First-principles data

According to SevenNet-l3i5 (machine-learned potential), rhombohedral BiFeO3 in R3c (at 2.5 GPa) has a min. optical phonon freq. at Γ (imag. as negative) of 97.10 cm^-1.